Compound; Symmetry; Case; Theory; Result
Be; P63/mmc; -; DFT-PBE; DOS near E_F (about ±0.2 eV) 0.049 states/eV per atom
hexagonal molybdenum phosphide; P-6m2; -1.5% [1-100] uniaxial strain; DFT (LDA); "DOS near E_F (about ±0.2 eV) 0.376 states/eV per atom; avg. Fermi velocity v_F 6.404 10⁵ m/s; intraband plasma frequency ω_p (isotropic average) 5.620 eV; mean ρ_0 × λ over crystal directions 10.95 10⁻¹⁶ Ω m²; E_strain 3.096 meV/atom; σ (uniaxial, tension positive) -4.712 GPa"